Task: estimate the HSE06 + SOC result for MgTiNi₂Sb₂ (space group I4̄2d).
Answer: undoped Seebeck coefficient with scattering by density of states (300 K) 695 μV/K, undoped Seebeck coefficient with scattering by density of states (600 K) 328 μV/K and undoped Seebeck coefficient with scattering by density of states (900 K) 212 μV/K

Q: What does r2SCAN+U give for Mg₂ScMoO₆ (space group P1)?
A: The isochoric specific heat at 298 K is 0.655 J/(g K).

Task: estimate the r2SCAN meta-GGA result for V₃GeC (space group Cmcm).
Answer: plasma energy 3.1 eV, root mean square Fermi speed 0.28 ×10⁶ m/s, states of both spins at Fermi level 0.54 per eV per atom, electron phonon coupling lambda 0.46, transport electron phonon coupling 0.47 and phonon energy below which half of the transport coupling lies 27 meV

Q: What does r2SCAN meta-GGA give for ordered Mg₀.₅Cd₀.₂₅Zn₀.₂₅S (space group I4̄2m) (remark: signs depend on the cell's orientation)?
A: The piezoelectric strain coefficient (d14) is -7.9 pC/N and the piezoelectric strain coefficient (d36) is -8.4 pC/N.

Task: estimate the r2SCAN meta-GGA result for RhSbS₃ (space group Pnma) (T = 300 K).
Answer: cubic forces at classical thermal displacements percent of harmonic 16, four phonon percent of heat carrying phonons scattering 8 and tunnelling percent of conductivity 3

Q: What does r2SCAN+U and HSE06 give for langasite Ba₃Co₃(TeO₆)(PO₄)₂?
A: The electronic permittivity is 3.14, the ionic permittivity is 7.91, the refractive index is 1.77, the birefringence is 0.042, the reflectance below the gap is 0.077 and the electronic polarisability is 33.0 Å³ per formula unit.

Q: What does r2SCAN+rVV10 give for InGeS₃ (space group C2/m) (T = 300 K)?
A: The median free path (heat carriers) is 12 nm, the median speed (heat carriers) is 2.1 km/s and the median lifetime (heat carriers) is 5.0 ps.

Task: estimate the r2SCAN+rVV10 result for SnF₄ (space group I4/mmm).
Answer: isochoric specific heat at 298 K 0.527 J/(g K)

Q: What does HSE06 hybrid DFT give for electrons in Er(OH)2Cl (space group P21/m)?
A: The highest power factor over relaxation time (300 K) is 4.2 ×10¹⁰ W/(m K² s), the highest power factor over relaxation time (600 K) is 12 ×10¹⁰ W/(m K² s) and the highest power factor over relaxation time (900 K) is 22 ×10¹⁰ W/(m K² s).

Q: What does r2SCAN meta-GGA give for Y2ZnTiO6 (space group R3)?
A: The mean phonon frequency (Y) is 181 cm-1, the mean phonon frequency (Zn) is 170 cm-1, the mean phonon frequency (Ti) is 327 cm-1 and the mean phonon frequency (O) is 417 cm-1.

Q: What does r2SCAN+U give for Ruddlesden-Popper Sr₃Fe₂O₇?
A: The nearest neighbours (Fe–O) is 1.92 Å and the nearest neighbours (Sr–O) is 2.50 Å.

Task: estimate the r2SCAN + SOC result for free holes in MgAu₂F₈ (space group P2₁/c) (remark: The holes are so heavy that they may hop rather than move in bands, which the calculation assumes).
Answer: Seebeck coefficient at 600 K (doping 1e+18 per cm³) 858 μV/K, Seebeck coefficient at 600 K (doping 1e+19 per cm³) 659 μV/K, Seebeck coefficient at 600 K (doping 1e+20 per cm³) 461 μV/K and Seebeck coefficient at 600 K (doping 1e+21 per cm³) 261 μV/K

Q: What does r2SCAN meta-GGA give for Cu3Ti-type Cu₃Sn (T = 300 K) (remark: metallic, and in good metals electrons carry most of the heat; the lattice part leaves out scattering by electrons, so may be too high)?
A: The electronic thermal conductivity by Wiedemann Franz at 300 K is 120 W/(m K), the lattice thermal conductivity is 1.9 W/(m K), the isotopically pure lattice thermal conductivity is 1.9 W/(m K), the lattice thermal conductivity in 100 nm grains is 1.6 W/(m K), the lattice thermal diffusivity is 0.67 mm²/s, the isochoric heat capacity is 2.85 MJ/(m³ K) and the heat capacity weighted anharmonic linewidth percent of frequency is 4.7.
As measured, it has a thermal conductivity of 70.4 W/(m K) (orthorhombic Cu3Ti type).

Q: What does r2SCAN and PBEsol+U give for GaCr₃HfSe₈ (space group R3m)?
A: The strongest infrared line is 249 cm-1, the strongest infrared line's intensity is 1225 km/mol, the total infrared intensity is 2248 km/mol and the highest polar longitudinal frequency is 286 cm-1.

Q: What does r2SCAN meta-GGA give for β-Ga₂Se₃ (space group Cc)?
A: The mean linear thermal expansion (100 K) is 6.9 ppm/K, the mean linear thermal expansion (200 K) is 9.4 ppm/K, the mean linear thermal expansion (300 K) is 10.0 ppm/K, the mean linear thermal expansion (400 K) is 10.3 ppm/K, the mean linear thermal expansion (500 K) is 10.4 ppm/K and the mean linear thermal expansion (700 K) is 10.5 ppm/K.
Experiment gives it a linear thermal expansion coefficient of 8.9 10⁻⁶/K (monoclinic).

Task: estimate the r2SCAN+rVV10 result for CaSb₂Te₄ (space group R3̄m) (T = 300 K).
Answer: lattice thermal conductivity 2.1 W/(m K), isotopically pure lattice thermal conductivity 2.1 W/(m K), lattice thermal conductivity in 100 nm grains 1.6 W/(m K), lattice thermal diffusivity 1.7 mm²/s, isochoric heat capacity 1.23 MJ/(m³ K) and heat capacity weighted anharmonic linewidth percent of frequency 1.9

Q: What does r2SCAN + SOC give for VFe₄AlSi₂ (space group R3̄m) (remark: The undoped crystal's own electrons and holes change the coefficient by 10 μV/K or more up to 10¹⁸ per cm³ at 600 K and up to 10¹⁹ at 900 K, and the second set's often at heavier doping and lower temperature too. Those values hang on the gap, and on giving electrons and holes the same relaxation time)?
A: The undoped Seebeck coefficient (600 K) is 426 μV/K and the undoped Seebeck coefficient (900 K) is 309 μV/K.

Task: estimate the r2SCAN meta-GGA result for Li2CoSnS4 (space group Pc) (at 300 K).
Answer: frequency below which heat is carried in 100 nm grains (50%) 57 cm-1 and frequency below which heat is carried in 100 nm grains (90%) 124 cm-1

Task: estimate the r2SCAN and HSE06 result for RuP₃O₉ (space group P2₁/c).
Answer: electronic permittivity 2.55, ionic permittivity 2.00, refractive index 1.60, birefringence 0.053, reflectance below the gap 0.053 and electronic polarisability 15.9 Å³ per formula unit

Q: What does r2SCAN meta-GGA give for A-site-ordered perovskite AgCu₃V₄O₁₂ (remark: has imaginary modes; may be too low, without LO-TO splitting)?
A: The highest phonon frequency is 630 cm-1.

Q: What does r2SCAN meta-GGA give for Ba₃Er₂Cu₂PtO₁₀ (space group C2/m)?
A: The rms displacement at 298 K (Ba, a) is 0.074 Å, the rms displacement at 298 K (Ba, b) is 0.079 Å, the rms displacement at 298 K (Ba, c) is 0.098 Å, the rms displacement at 298 K (Er, a) is 0.065 Å, the rms displacement at 298 K (Er, b) is 0.064 Å and the rms displacement at 298 K (Er, c) is 0.064 Å.

Task: estimate the r2SCAN meta-GGA result for rhombohedral Al₄C₃.
Answer: rms displacement at 298 K (Al, c) 0.061 Å, rms displacement at 298 K (Al, perpendicular to c) 0.065 Å, rms displacement at 298 K (C, c) 0.062 Å and rms displacement at 298 K (C, perpendicular to c) 0.062 Å

Task: estimate the r2SCAN meta-GGA result for Sr2ZnMoO6 (space group Fm-3m).
Answer: calculated least direct gap 2.67 eV

Task: estimate the r2SCAN meta-GGA result for MgScO(BO₃) (space group Pmc2₁).
Answer: largest Pockels coefficient 2.21 pm/V, largest n3r 12.8 pm/V and largest n3r over the permittivity along the field 1.42 pm/V